First-principles data

Within DFT-r2SCAN, tetragonal yttrium nickel zinc arsenide Y2Ni4ZnAs3 in P-4m2, no. 115 is found to have a density of electronic states g(E) within roughly 0.4 eV on either side of the Fermi level of 0.525 states/eV per atom.

The v_S (q = 0) defect (next to 1 Nb and 2 Sn) in orthorhombic niobium molybdenum tin sulfide NbMoSn2S8 in Pmm2, no. 25 (24-atom simulation cell) was studied in r2SCAN+rVV10, where its density of electronic states g(E) within roughly 0.4 eV on either side of the Fermi level equals 0.242 states/eV per atom.

The I_Se defect (next to 3 Nb) in hexagonal NbMo3S4Se4 in P-6m2, no. 187 (1 out of 16) was studied in HSE06+D3(BJ), where its density of electronic states g(E) within roughly 0.4 eV on either side of the Fermi level equals 0.137 states/eV per atom.

Within r2SCAN+SOC, monoclinic titanium nickel silicide Ti2Ni3Si4 in P21/c, no. 14 is found to have a density of electronic states g(E) within roughly 0.4 eV on either side of the Fermi level of 0.437 states/eV per atom.

Within PBEsol+D3(BJ), the O_i (q = 0) defect in rhombohedral BaCu intermetallic in R-3m, no. 166 (28-atom simulation cell) (remark: doubtful: the average over energy may be far from the value at the Fermi level itself, and can even change the other way) is found to have a density of electronic states g(E) within roughly 0.4 eV on either side of the Fermi level of 0.718 states/eV per atom.

A neutral Mg interstitial in Ba2Mg3Al in R-3m (24-atom cell) was studied in HSE03, where its density of electronic states g(E) within roughly 0.4 eV on either side of the Fermi level equals 0.618 states/eV per atom.

V substituting for Hf in Hf2Ti3Si4 in P21/c (1 in 8) was studied in DFT-r2SCAN, where its density of electronic states g(E) within roughly 0.4 eV on either side of the Fermi level equals 0.531 states/eV per atom.

monoclinic tungsten indium oxide WInO4 in P21/c, no. 14 was studied in DFT-r2SCAN, where its density of electronic states g(E) within roughly 0.4 eV on either side of the Fermi level equals 0.391 states/eV per atom.

Within HSE06+D3(BJ), the N_S defect (site 3 of 3) in monoclinic Ta2WS5Se in Cm, no. 8 (1 out of 20) is found to have a density of electronic states g(E) within roughly 0.4 eV on either side of the Fermi level of 0.286 states/eV per atom.

orthorhombic gold antimonide Au3Sb2 in Ibam, no. 72 was studied in DFT-r2SCAN, where its density of electronic states g(E) within roughly 0.4 eV on either side of the Fermi level equals 0.398 states/eV per atom.

A neutral Se vacancy (next to 2 Mo and 1 Nb) in a sheet of NbMoSe4 (36-atom cell) was studied in optB88-vdW, where its density of electronic states g(E) within roughly 0.4 eV on either side of the Fermi level equals 0.487 states/eV per atom.

rhombohedral zirconium titanium vanadium nitride Zr2Ti2VN5 in R-3m, no. 166 was studied in DFT-HSE06 (remark: doubtful: the cell's symmetry or starting geometry may have kept it from a lower structure), where its density of electronic states g(E) within roughly 0.4 eV on either side of the Fermi level equals 0.365 states/eV per atom.

Within DFT-HSE06, Ta substituting for Nb in PbNbF6 in Fm-3m (1 in 4) is found to have a density of electronic states g(E) within roughly 0.4 eV on either side of the Fermi level of 0.509 states/eV per atom.

Within DFT-r2SCAN, I substituting for Se in ScSe in P-6m2 (1 in 18) is found to have a density of electronic states g(E) within roughly 0.4 eV on either side of the Fermi level of 0.981 states/eV per atom.

The In_As (q = 0) defect (site 1 of 2) in orthorhombic In4NAs3 in Amm2, no. 38 (32-atom simulation cell) was studied in DFT (LDA), where its density of electronic states g(E) within roughly 0.4 eV on either side of the Fermi level equals 0.205 states/eV per atom.

The Sn_Ti (q = 0) defect in monoclinic tungsten titanium tin sulfide WTi2SnS8 in C2/m, no. 12 (36-atom simulation cell) was studied in rev-vdW-DF2, where its density of electronic states g(E) within roughly 0.4 eV on either side of the Fermi level equals 0.347 states/eV per atom.